Calculated properties

PET-OMat-S (machine-learned potential) predicts that Pb4ZnSe5 (space group I4/mmm, #139) has a lowest optical phonon frequency at Γ (imaginary shown as negative) of -113.9 cm-1.
GGA-PBEsol gives CuPt-ordered InGaSb2 (-2.4% biaxial strain in the (0001) plane) a lowest optical phonon frequency at Γ (imaginary shown as negative) of 32.15 cm-1.